First-principles data

[r2SCAN meta-GGA] diamond cubic Si in Fd-3m, Sb on Si's site next to interstitial C, charge -1 (remark: such values missed their lab check; one k-point can split like atoms by about 0.3 eV; the frozen core may make Si's shifts 10 to 20% too large): initial-state ΔE_B(Si 2p) w.r.t. perfect crystal (avg. of 2 atoms at r = 3.6 Å from defect center, higher-valued of 2 site types at this r) = 0.04 eV, Si 2p binding energy shift relative to defect-free bulk in the initial-state approximation (single atom 4.2 Å from the defect centre) = -0.38 eV, Si 2p core-electron binding energy shift ΔCEBE referenced to defect-free bulk (initial-state model, mean of 2 atoms at a distance of 4.5 Å from the defect centre) = -0.29 eV, Si 2p core-electron binding energy shift ΔCEBE referenced to defect-free bulk (initial-state model, mean of 2 atoms at a distance of 4.7 Å from the defect centre) = -0.45 eV
[r2SCAN with HSE06 band edges] GaAl7N8 in Cm, interstitial Cl, an ordered alloy, in the growth that favours it most, with chemical potentials relative to the elements of -1.69 eV for Cl (remark: a lower state may be missing; not checked against measurements): E_form at the VBM (q = +1) = 5.83 eV, E_form at the VBM (q = -1) = 12.41 eV, formation energy for E_F in the middle of the band gap = 8.44 eV
[r2SCAN on r2SCAN+rVV10 geometries] free-standing (011) slab of polar orthorhombic (Pca21) HfO2 with 8 cation layers, c as polar axis, positive polar surface decorated with F⁻ and negative one with H⁺, areal density 1 per 37 Å² each (remark: not checked against measurements; rough, as the bare film leaves this phase): ΔE per surface charge pair added by HF uptake, vs. the bare slab (negative if favorable) = -1.800 eV
[HSE06 (relaxed in HSE06)] O_i defect in amorphous In-Ga-Zn oxide, cation ratio In:Ga:Zn = 2:3:1, where the defect of charge 0 is a peroxide species, first O coordinated to Ga at 1.97 Å and In at 2.33 and 2.58 Å, second to In at 2.29 and 2.43 Å (remark: a learned potential made the glass; not checked against measurements, and a related check on crystals missed; one site in one model): (0/-) charge transition level below the CBM = 0.97 eV, (-/2-) charge transition level below the CBM = 1.57 eV, (0/2-) charge transition level above the VBM = 1.63 eV, (0/-) charge transition level above the VBM = 1.93 eV, (-/2-) charge transition level above the VBM = 1.33 eV
[PBE0-D3(BJ)] gas-phase reaction SeH(vinyl) → Se + C2H4 (remark: not checked against measurements): reaction enthalpy change, ΔH_rxn (298 K) = 169.1 kJ mol⁻¹, reaction entropy at 298 K and 1 bar = 110 J/(mol K)
[r2SCAN meta-GGA] RuAl in Pm-3m, Mg on Al's site: Bader charge on Mg = 1.60 e, local magnetic moment on Mg = 0.0 Bohr magnetons, V_rel = 2.9 Å3, closest Mg-Ru contact = 2.63 angstrom, closest Mg-Al contact = 2.97 angstrom
[r2SCAN meta-GGA] cubic W in Im-3m, #229, substitutional rhenium (remark: the same calculation in PBEsol missed its lab check): diagonal component of the isotropic elastic dipole tensor, P_11 = P_22 = P_33 (positive for lattice expansion) = -2.2 eV
[LAK on r2SCAN geometries] amorphous In-Ga oxide (In:Ga = 3:1), In atom (bonded to 6 O at 2.06 to 2.34 Å), defect-free, quenched sample 4 (remark: such values missed their lab check, which had only other elements; a learned potential made the glass): nuclear quadrupole interaction constant C_Q(¹¹⁵In) = -138 MHz